DFT results

According to r2SCAN molecular dynamics, one impact of a neutral 50 eV Ar atom on p(2×2) buckled-dimer model of the bare Si0.5Ge0.5(100) surface (incident at 30° from the normal, on a line that passes 1.60 Å from Ge 1.5 Å below the top and 0.75 Å from Ge 2.9 Å below the top, slab at 0 K, depths below the host's highest atom, negative above it) (remark: one trajectory, not a mean) has a depth of the projectile (at 0.8 fs) of -2.12 Å, a depth of the projectile (at 5 fs) of -1.56 Å, a depth of the projectile (at 9.2 fs) of -0.99 Å, a depth of the projectile (at 13.4 fs) of -0.43 Å, a depth of the projectile (at 17.7 fs) of 0.13 Å and a depth of the projectile (at 22 fs) of 0.68 Å.
According to r2SCAN molecular dynamics, one impact of a neutral 25 eV Cl atom on Si(100)-(2×1):Br with one Br per dimer Si atom (incident along the normal, on a line that passes 0.93 Å from Br 2.1 Å above the top and 0.70 Å from Si at the top, slab at 0 K, depths below the host's highest atom, negative above it) (remark: one trajectory, not a mean) has a depth of the projectile (at 0.8 fs) of -5.86 Å, a depth of the projectile (at 6.1 fs) of -5.23 Å, a depth of the projectile (at 11.5 fs) of -4.60 Å, a depth of the projectile (at 16.9 fs) of -3.97 Å, a depth of the projectile (at 22.7 fs) of -3.35 Å and a depth of the projectile (at 25.8 fs) of -3.11 Å.
At the r2SCAN molecular dynamics level, one impact of a neutral 15 eV Ar atom on rearranged form of amorphous SiO2 with F (incident along the normal, aimed at a point 0.1 Å from the highest atom, which is F, on a line that passes 0.10 Å from F 0.8 Å above the top and 1.02 Å from Si 0.4 Å below the top, slab at 0 K, depths below the host's highest atom, negative above it) (remark: one trajectory, not a mean; a learned potential made the glass) shows a depth of the projectile (at 111.8 fs) of -1.14 Å, a depth of the projectile (at 153.2 fs) of -0.73 Å, a depth of the projectile (at 279.1 fs) of 0.34 Å, a depth of the projectile (at 405.1 fs) of 1.40 Å, a depth of the projectile (at 573.1 fs) of 2.66 Å and a depth of the projectile (at 699.1 fs) of 2.72 Å.
According to r2SCAN molecular dynamics, one impact of a neutral 25 eV He atom on clean W(100) (incident along the normal, on a line that passes 1.45 Å from W at the top and 1.70 Å from W at the top, slab at 0 K, depths below the host's highest atom, negative above it) (remark: one trajectory, not a mean) has a depth of the projectile (at 13.1 fs) of 0.76 Å, a depth of the projectile (at 31.6 fs) of 2.18 Å, a depth of the projectile (at 49.7 fs) of 2.25 Å, a depth of the projectile (at 67.6 fs) of -0.20 Å and a depth of the projectile (at 82.5 fs) of -3.97 Å.
At the r2SCAN molecular dynamics level, one impact of a neutral 35 eV Ar atom on WSe2 monolayer (incident along the normal, on a line that passes 0.51 Å from Se at the top and 1.48 Å from W 1.7 Å below the top, slab at 0 K, depths below the host's highest atom, negative above it) (remark: one trajectory, not a mean) shows a depth of the projectile (at 1 fs) of -3.82 Å, a depth of the projectile (at 6 fs) of -3.17 Å, a depth of the projectile (at 11 fs) of -2.52 Å, a depth of the projectile (at 16.2 fs) of -1.88 Å, a depth of the projectile (at 23.9 fs) of -1.18 Å and a depth of the projectile (at 34.7 fs) of -1.15 Å.